With r²SCAN, we obtain for triclinic AuAg6Sb (P-1, triclinic) an Ag–Ag nearest-neighbor distance of 2.71 angstrom, a distance between the nearest silver and gold atoms of 2.87 angstrom and a distance between the nearest silver and antimony atoms of 2.93 angstrom. Calculations on tetragonal ZnAu2Ba5 (I4/mcm, tetragonal) with r²SCAN yield an Au–Au nearest-neighbor distance of 3.12 angstrom, a distance between the nearest barium and gold atoms of 3.43 angstrom and a distance between the nearest barium and zinc atoms of 3.75 angstrom. Calculations on orthorhombic Ge2Ta2O7 (Cmc21, orthorhombic) with r²SCAN yield a distance between the nearest tantalum and oxygen atoms of 1.84 angstrom and a distance between the nearest germanium and oxygen atoms of 1.86 angstrom. With r²SCAN, we obtain for Mn3Pd12Au (P4/mmm) a distance between the nearest manganese and palladium atoms of 2.74 angstrom, a Pd–Pd nearest-neighbor distance of 2.75 angstrom and a distance between the nearest palladium and gold atoms of 2.77 angstrom.